Li2Ni13Au5 [C2/m], middle pair / DFT-r2SCAN (remark: doubtful) / defect pairing energy (negative when pairing is favourable): 0.141 eV
Ni2Se3 [No. 167] / HISS / DOS within ~0.2 eV of EF: 0.429 states/eV per atom
1T-titanium(IV) telluride, Ta(Ti), 1 in 9 / DFT-r2SCAN / DOS within ~0.4 eV of EF: 0.479 states/eV per atom
(11-20)-oriented RuCo2Ag surface [No. 156], 7.9 Å film / rev-vdW-DF2 / WF: 4.61 eV
Ni7Ge [No. 187] / DFT-r2SCAN / DOS within ~0.4 eV of EF: 1.095 states/eV per atom / electron spin polarization in an energy window around EF: -62.83 % / largest single-site spin moment (m_max): 0.779 μ_B
Y21Se13Cl [No. 143] / HISS / DOS within ~0.4 eV of EF: 0.558 states/eV per atom
SrPtH4 [No. 71] / DFT-HSE06 / mean atomic volume: 12.4 Å³/atom
Y3C2 [R-3m] / DFT (LDA) (remark: doubtful: it includes the strain energy of another functional's geometry) / formation energy: -0.29 eV per atom
Ba2Pd3Ga4Sn [No. 21], Al(Ga) (site 1 of 3), 1 in 12 / DFT-HSE06 / DOS within ~0.4 eV of EF: 0.449 states/eV per atom
Fe3PtNi2 [No. 51] / HISS / theoretical Eg: 0.00 eV
In3SbTe2 (indium antimony telluride) [No. 164], (10-10) surface plane, 7.5 Å film / DFT-HSE06 (remark: doubtful: this k-mesh is coarse for a metal) / electron affinity (EA): 3.80 eV
(0 1 0)-oriented Sc6O5 surface [No. 12], 14.1 Å film / DFT-HSE06 / WF: 2.88 eV
HgZn3Se2Te2 [P3m1], Bi substituting for Se (next to 4 Zn), 1 in 8 / DFT-r2SCAN (remark: doubtful: the moment doesn't fit the electron count, so bands are partly filled on this k-mesh) / theoretical largest Eg near the Fermi energy: 0.374 eV / theoretical HOMO-LUMO gap: 0.000 eV
Ti2MoC3 [Pnma], Ta substituting for Ti (site 1 of 2), 1 in 16 / vdW-DF3-opt2 / DOS within ~0.4 eV of EF: 0.349 states/eV per atom
Zr3Ta4C7 [P-1], neutral C vacancy (site 1 of 4), 42-atom cell / DFT-r2SCAN / average outward relaxation of the first-neighbor shell around the defect: 0.135 Å / greatest distance moved by any host atom: 0.147 Å
RbBe4As3 [C2/m] / DFT-r2SCAN / mean atomic volume: 18.0 Å³/atom
Ti4Nb4Mo4Co3Cu [No. 215] / DFT-HSE06 (remark: doubtful: it includes the strain energy of another functional's geometry) / formation energy: -0.02 eV per atom
SrZrPdTe3 [P21/m], Fe substituting for Pd, 1 in 4 / GAM (remark: doubtful: the moment doesn't fit the electron count, so bands are partly filled on this k-mesh) / M_tot per cell: 2.222 μ_B / largest single-site spin moment (m_max): 2.932 μ_B
Li4BaAs2 [No. 166], Te(As), 1 in 14 / r²SCAN+D3(BJ) / substitution energy: -0.17 eV
NiNb2S4TeSe [No. 2] / DFT-PBEsol / theoretical Eg: 0.00 eV
AgZn2AlSe4 [I-42m], (100) surface, 8.6 Å film / DFT-PBEsol / ionisation energy: 5.75 eV
Tl2Cu2HfSe4 [C2/m], (010) surface, 7.7 Å film / DFT-PBEsol / surface energy σ: 0.42 J/m^2
SnPtSe4 [No. 12], two-dimensional crystal, 2 layers / r²SCAN+rVV10 / electron affinity (EA): 4.93 eV
Mg4Au3In [No. 166] / AM05 (remark: doubtful: it includes the strain energy of another functional's geometry) / formation energy: -0.47 eV per atom
(1 0 1)-oriented SrNi4Ga2 surface [No. 140], 5.2 Å film / DFT-HSE06 / theoretical Eg: 0.00 eV
Sc3In2AlN6 [Amm2] / AM05 (remark: doubtful: it includes the strain energy of another functional's geometry) / formation energy: -1.20 eV per atom
MgTaPt2 [P4/mmm], (110) surface, 8.1 Å film / DFT-HSE06 / theoretical Eg: 0.00 eV
Y6Si2PTe3 [No. 12], V(Te)^0 (site 2 of 2), 36-atom cell / DFT-PBEsol / DOS within ~0.4 eV of EF: 0.329 states/eV per atom
(1 1 0)-oriented TiPdNiGa surface [No. 216], 6.4 Å film / DFT-PBEsol / WF: 4.30 eV
Ta2CrMn8Al [No. 156], V(Mn)^0 (next to 6 Mn), 36-atom cell, from the pure elements / PET-OMat-S (machine-learned potential) / E_f: 2.43 eV
(1 0 0)-oriented GaAl2BN4 surface [No. 82], 8.5 Å film / r²SCAN+D3(BJ)-ATM (remark: doubtful: a missing or small moment may come from starting with too little spin, or none) / electron affinity (EA): 5.86 eV
(0 0 1)-oriented Rh2Pt5 surface [No. 12], 12.2 Å film / DFT-r2SCAN / DOS within ~0.2 eV of EF: 1.769 states/eV per atom